Computed values

1. potassium monofluorophosphate (#62), uniaxially strained by +2.4% along [100], zero transverse strain: r2SCAN meta-GGA elastic strain energy 1.026 meV atom⁻¹, uniaxial stress (+ tensile, − compressive) 1.233 GPa
2. VNO5 (P4/n): r2SCAN meta-GGA largest local spin magnetic moment μ_spin 0.000 μ_B
3. BaMoO2S (P4/mmm): MACE-MPA-0 (machine-learned potential) wavenumber of the lowest-lying optical phonon at the Brillouin zone centre (negative if imaginary) -192.6 1/cm
4. ZrSSe, two-dimensional structure, biaxial in-plane strain ε = +0.8%: DFT (PBEsol) orientationally averaged effective hole mass (harmonic average) 0.197 mₑ, elastic strain energy 1.264 meV atom⁻¹, avg. in-plane σ_2D (tension > 0) 0.681 N/m